Calculated properties

| crystal | system | theory | remark | result |
|---|---|---|---|---|
| the aqueous equilibrium [Mn(C2H7NO)(H2O)4]²⁺ + C2H7NO ⇌ [Mn(C2H7NO)2(H2O)2]²⁺ + 2 H2O | ligand, in any protonation state: ethanolamine | ωB97M-V/SMD//B3LYP-D4 with 12 explicit outer waters | this method missed its lab check; the method's mean absolute error on like measurements is 2.5 log units; a structure keeps a stray imaginary mode | log₁₀ K_bind (25 °C) 3.4; standard Gibbs free energy of reaction at 25 °C -19.6 kJ mol⁻¹ |
| the aqueous equilibrium [Mn(H2O)6]³⁺ + C4H4O6²⁻ ⇌ [Mn(C4H4O6)(H2O)4]⁺ + 2 H2O | ligand, in any protonation state: L-tartrate | PBE0-D3(BJ)/SMD//B3LYP-D4 with no outer waters | the same calculation in ωB97M-V/SMD missed its lab check; the method's mean absolute error on like measurements is 10.0 log units | log₁₀ K_bind (25 °C) 30.2 |
| reaction [Mn(C6H4O2)(H2O)4] + C6H4O2²⁻ ⇌ [Mn(C6H4O2)2(H2O)]²⁻ + 3 H2O in aqueous solution | ligand, in any protonation state: catecholate | ωB97M-V/C-PCM//B3LYP-D4 with no outer waters | the same calculation in ωB97M-V/SMD missed its lab check | log₁₀ K_bind (25 °C) 23.0 |
| complex formation step C3H4N2 + [Bi(C3H4N2)(H2O)7]³⁺ ⇌ [Bi(C3H4N2)2(H2O)6]³⁺ + H2O in aqueous medium | ligand, in any protonation state: pyrazole | ωB97M-V/C-PCM//B3LYP-D4 with no outer waters | the same calculation in ωB97M-V/SMD missed its lab check | log₁₀ K_bind (25 °C) 1.6 |
| aqueous-phase conversion of [Ga(H2O)6]³⁺ to [Ga(C7H4O3)(H2O)4]⁺ by uptake of C7H4O3²⁻ and loss of 2 H2O | ligand, in any protonation state: salicylate | ωB97M-V/SMD//B3LYP-D4 with no outer waters | this method missed its lab check; the method's mean absolute error on like measurements is 9.3 log units | log₁₀ K_bind (25 °C) 34.5; standard Gibbs free energy of reaction at 25 °C -197.0 kJ mol⁻¹ |
| aqueous complexation reaction [Pd(C3H4N2)(H2O)3]2+ + C3H4N2 = [Pd(C3H4N2)2(H2O)2]2+ + H2O | ligand, in any protonation state: imidazole | r2SCAN-D4/SMD//B3LYP-D4 with 12 explicit outer waters | the same calculation in ωB97M-V/SMD missed its lab check; the method's mean absolute error on like measurements is 2.9 log units; a structure keeps a stray imaginary mode | log₁₀ K_bind (25 °C) 9.4 |
| the aqueous equilibrium [VO(H2O)5]²⁺ + C6H4O2²⁻ ⇌ [VO(C6H4O2)(H2O)3] + 2 H2O | ligand, in any protonation state: catecholate | LC-ωPBE-D3(BJ)/SMD//B3LYP-D4 with no outer waters | the same calculation in ωB97M-V/SMD missed its lab check; the method's mean absolute error on like measurements is 10.4 log units | log₁₀ K_bind (25 °C) 40.6 |
| binding of the C2H3O2⁻ anion to [Bi(C2H3O2)(H2O)6]²⁺ yielding [Bi(C2H3O2)2(H2O)5]⁺ + H2O in water | ligand, in any protonation state: acetate | LC-ωPBE-D3(BJ)/SMD//B3LYP-D4 with no outer waters | the same calculation in ωB97M-V/SMD missed its lab check; the method's mean absolute error on like measurements is 10.4 log units | log₁₀ K_bind (25 °C) 7.6 |
| binding of the HO2⁻ anion to [Ba(H2O)9]²⁺ yielding [Ba(HO2)(H2O)8]⁺ + H2O in water | ligand, in any protonation state: peroxide | r2SCAN-D4/SMD//B3LYP-D4 with no outer waters | the same calculation in ωB97M-V/SMD missed its lab check; the method's mean absolute error on like measurements is 10.1 log units | log₁₀ K_bind (25 °C) 6.6 |
| conversion of aqueous [Pt(CH3N5)(OH)(H2O)2]⁺ and CH2N5⁻ into dissolved [Pt(CH2N5)2(H2O)2] plus H2O | ligand, in any protonation state: 5-aminotetrazolate | LC-ωPBE-D3(BJ)/SMD//B3LYP-D4 with no outer waters | the same calculation in ωB97M-V/SMD missed its lab check; the method's mean absolute error on like measurements is 10.4 log units | log₁₀ K_bind (25 °C) 13.7 |
| complex formation step NH3 + [Rh(NH3)2(H2O)4]³⁺ ⇌ [Rh(NH3)3(H2O)3]³⁺ + H2O in aqueous medium | - | r2SCAN-D4/SMD//B3LYP-D4 with 12 explicit outer waters | the same calculation in ωB97M-V/SMD missed its lab check; the method's mean absolute error on like measurements is 2.9 log units | log₁₀ K_bind (25 °C) 7.7 |
| conversion of aqueous [Fe(CH2N5)(H2O)5]⁺ and CH2N5⁻ into dissolved [Fe(CH2N5)2(H2O)4] plus H2O | ligand, in any protonation state: 5-aminotetrazolate | PBE0-D3(BJ)/SMD//B3LYP-D4 with 12 explicit outer waters | the same calculation in ωB97M-V/SMD missed its lab check; the method's mean absolute error on like measurements is 3.3 log units | log₁₀ K_bind (25 °C) -0.8 |